First-principles data

## hydroxylated α-cristobalite SiO<sub>2</sub>(101) (single silanols, 4.9 OH/nm²), gain peak (mostly the O-H stretch of hydrogen-bonded OH bonded to Si; the lower in wavenumber of 2 such) in the infrared difference spectrum (after less before, reacting groups only, field normal to the surface, 20 cm-1 line width) of the step O-HfCl3* + HCOOH → O-HfCl2(O2CH)* + HCl (earlier: HfCl4 binds at O-H and loses Cl as HCl), 1.6 nm² cell
r2SCAN+rVV10 results
remark: such values missed their lab check in r2SCAN+rVV10; the product may have lower forms
harm. freq.: 3611 cm^-1